{"formula": "AgCu2F6", "sg": "C2/m", "case": "at 300 K", "xc": "r2SCAN", "lattice thermal conductivity within one 100 nm grain (a) [W/(m K)]": 2.1, "lattice thermal conductivity within one 100 nm grain (b) [W/(m K)]": 2.5, "lattice thermal conductivity within one 100 nm grain (c) [W/(m K)]": 1.5}
{"formula": "SrMgGe", "sg": "P4/nmm", "xc": "r2SCAN", "rms displacement along one axis at 298 K (Sr) [Å]": 0.105, "rms displacement along one axis at 298 K (Mg) [Å]": 0.099, "rms displacement along one axis at 298 K (Ge) [Å]": 0.093}
{"formula": "monoclinic potassium sodium iron chloride K₃NaFeCl₆", "sg": "C2/c", "xc": "r2SCAN+U+rVV10 and HSE06", "strongest infrared line [cm-1]": 191, "strongest infrared line's intensity [km/mol]": 288, "total infrared intensity [km/mol]": 1337, "highest polar longitudinal frequency [cm-1]": 266}
{"formula": "C54-titanium disilicide", "xc": "r2SCAN", "mean phonon frequency (Ti) [cm-1]": 282, "mean phonon frequency (Si) [cm-1]": 280}
{"formula": "tetragonal Ba₅OSe₄", "sg": "I4", "case": "positive charge carriers (holes)", "xc": "HSE06+SOC", "Seebeck coefficient at 600 K (doping 1e+18 per cm³) [μV/K]": 666, "Seebeck coefficient at 600 K (doping 1e+19 per cm³) [μV/K]": 469, "Seebeck coefficient at 600 K (doping 1e+20 per cm³) [μV/K]": 280, "Seebeck coefficient at 600 K (doping 1e+21 per cm³) [μV/K]": 121}
{"formula": "Sc2O3", "sg": "R-3c", "case": "holes", "xc": "HSE06+SOC", "Seebeck coefficient at 600 K (doping 1e+18 per cm³) [μV/K]": 886, "Seebeck coefficient at 600 K (doping 1e+19 per cm³) [μV/K]": 688, "Seebeck coefficient at 600 K (doping 1e+20 per cm³) [μV/K]": 490, "Seebeck coefficient at 600 K (doping 1e+21 per cm³) [μV/K]": 295}
{"formula": "monoclinic rubidium lithium fluoride RbLiF₂", "sg": "C2/c", "xc": "r2SCAN", "rms displacement along one axis at 0 K (Rb) [Å]": 0.052, "rms displacement along one axis at 0 K (Li) [Å]": 0.079, "rms displacement along one axis at 0 K (F) [Å]": 0.074}
{"formula": "tetragonal intermetallic LaFe₄Al₈", "sg": "I4/mmm", "xc": "PBEsol", "plasma energy (carriers by spin, each) [eV]": 1.8, "states at Fermi level (carriers by spin, each) [per eV per atom]": 0.34, "electron phonon coupling lambda (carriers by spin, each)": 0.33, "transport electron phonon coupling (carriers by spin, each)": 0.32}